- tetragonal Hf₂TiInN (No. 123): DFT-r2SCAN sizes of spin moments (with spin-orbit coupling, Ti) 0.51 μB
- LiGeVO5 (P21/m): r2SCAN with spin–orbit coupling valence spin splitting 0.00 meV, valence spin splitting coefficient α 0.00 eV Å, conduction spin splitting 0.00 meV, conduction spin splitting coefficient α 0.00 eV Å
- orthorhombic Y₃GaTe₂ (No. 71): r2SCAN+rVV10 elastic constant (C44) 30.7 GPa, elastic constant (C55) 64.8 GPa, elastic constant (C66) 25.6 GPa
- triclinic NiRe₂O₈·4H₂O (No. 2): r2SCAN+U+rVV10 energy above hull 0.0 meV/atom, density 4.22 g/cm³, formation energy with spin-orbit coupling -1.389 eV/atom [observed: Ni(ReO4)2(H2O)4 (phase not stated): density = 3.95 g/cm³]
- rhombohedral BaSrNI (No. 166): r2SCAN+rVV10 field gradient Vzz (Ba) -1.67 ×10²¹ V/m², field gradient's asymmetry (Ba) 0.00, quadrupole coupling size (Ba) 9.51 MHz, highest NQR line (Ba) 4.75 MHz, field gradient Vzz (Sr) 4.44 ×10²¹ V/m², field gradient's asymmetry (Sr) 0.00
- orthorhombic K₂CdAu₄S₄ (No. 72): DFT-r2SCAN gap slope with pressure -102 meV/GPa, theoretical gap slope with log volume 3.21 eV, theoretical least direct gap slope with log volume 1.79 eV, hydrostatic bulk modulus 31.3 GPa
- BSeF (P21/m): r2SCAN+rVV10 electron mass (along b) 0.16 m_e, electron mass (at 3° from a) 3.6 m_e, electron mass (at 3° from the normal to the ab plane) 16 m_e
- AuSb4Te7 (P-3m1): r2SCAN+rVV10 mean Bader basin volume (Au) 23.0 Å³, mean Bader basin volume (Sb) 25.5 Å³, mean Bader basin volume (Te) 35.3 Å³
- tetragonal BaZn₂SnSi (No. 107): DFT-r2SCAN mean Bader basin volume (Ba) 26.2 Å³, mean Bader basin volume (Zn) 18.0 Å³, mean Bader basin volume (Sn) 29.0 Å³, mean Bader basin volume (Si) 24.3 Å³
- hexagonal NdMgGa (No. 189): DFT-r2SCAN states at the Fermi level 0.11 per eV per atom
- monoclinic La₂Mg₃Ru₂ (No. 12): DFT-r2SCAN nearest neighbours (Ru–Ru) 2.40 Å, nearest neighbours (Mg–Ru) 2.75 Å, nearest neighbours (La–Ru) 3.04 Å
- SrSnGe (P3m1): DFT-r2SCAN formation energy -0.58 eV per atom